DFT results

dissociative electron capture by C$_{2}$F$_{5}$Br in the gas phase giving CF$_{2}$Br + CF$_{3}$⁻, parent molecule: bromopentafluoroethane by B2GP-PLYP-D3(BJ)//ωB97X-D3(BJ) (remark: not checked against measurements) -> thermochemical threshold at 0 K 2.14 eV
amorphous In-Ga-Zn-O (In:Ga:Zn = 4:2:3), Ga atom (bonded to 5 O; 3.43 Å from the defect) at an O vacancy (charge 0; the missing O was bonded to 3 In and 1 Zn; nearest metals In at 1.9 Å, In at 2.2 Å, Zn at 2.3 Å, In at 2.3 Å and Zn at 3.2 Å) by r2SCAN (remark: not checked against measurements; a learned potential made the glass; it may ionize in a larger cell; with the core hole its sign may differ) -> initial-state chemical shift of the Ga 1s binding energy from its mean in the defect-free film 0.36 eV, Ga 1s binding energy shift without final-state effects, relative to the same atom in the absence of the defect 0.19 eV
β-SiC, $\mathrm{Sb_{Si}}$, charge +1, no free-carrier scattering by r2SCAN + T-matrix and Boltzmann transport (remark: this method missed its lab check on dopants that give free carriers; the defect's scattering is probably a little low; may not be converged in the phonon mesh) -> defect concentration n$_{d}$ that lowers κ$_{L}$ by 10% at 300 K 1.9e+18 per cm³, defect concentration n$_{d}$ that lowers κ$_{L}$ by 50% at 300 K 5.7e+19 per cm³
CHOH* on CH$_{2}$CHCH$_{2}$-precovered Rh(111), 3.0 CH$_{2}$CHCH$_{2}$ nm⁻², 1.01 nm² cell by rev-vdW-DF2 -> nearest surface Rh distance from adsorbate C 2.02 Å, intra-adsorbate C–H bond length 1.11 Å, intra-adsorbate C–O bond length 1.38 Å, intra-adsorbate O–H bond length 0.99 Å
Ca interstitial in a-Al$_{2}$O$_{3}$, Fermi level at mid-gap by HSE06 on r2SCAN geometries (remark: not checked against measurements; a learned potential made the glass) -> equilibrium charge state 2 e
amorphous In-Ga-Zn-O (In:Ga:Zn = 2:1:3), H atom (neighbours Ga at 1.58 Å (which has 3 O), Zn at 2.05 Å (4 O); nearest O at 2.40 and 2.62 Å) at an O vacancy holding one H (charge +1; as H on metal; the missing O was bonded to 1 In, 2 Ga and 1 Zn; nearest metals Ga at 1.8 Å, Zn at 2.0 Å, Ga at 2.3 Å, In at 2.6 Å and In at 3.3 Å) by LAK on r2SCAN geometries (remark: such values missed their lab check, which had only other elements; a learned potential made the glass) -> C_Q (e²qQ/h) of ²H 0.068 MHz, quadrupole asymmetry parameter η 0.21
Si$_{2}$N$_{2}$O/Si(001), Si dangling bond (backed by three Si, a centre of the Pb family) near the interface, 0.8 Å into the Si from interface 1, total charge 0, reaction: Si-H → H in one of that atom's back bonds by RPBE (remark: one path at one site in one model; the products have a lower arrangement; the same calculation in HSE06 missed its lab check) -> back-reaction barrier, E$_{b}$,rev 0.03 eV, reaction energy 1.58 eV
bare Cu(111), reaction [CH3S]* + Ru(EtCp)2 → EtCp* + [CH3S]Ru(EtCp)* (Ru(EtCp)2 = bis(ethylcyclopentadienyl)ruthenium) at a full inhibitor layer of methanethiol (bound by MeSH → CH3S* + ½ H2; 6.1 per nm²), 1.48 nm² cell, gas at 10 Pa by transition-state theory on r2SCAN+rVV10 (remark: not checked against measurements; a lower path may exist; a product has no bond to the surface, and might desorb; from a constrained structure, not a true saddle; the product can fall back, so it assumes a further step that takes 1 s; the separated products may be too high; with estimated vibrations) -> log10 of the net rate per site in s⁻¹ at 150 °C, ignoring competing reactions -26.1, log10 of the net rate per site in s⁻¹ at 250 °C, ignoring competing reactions -23.5, log10 of the net rate per site in s⁻¹ at 350 °C, ignoring competing reactions -21.8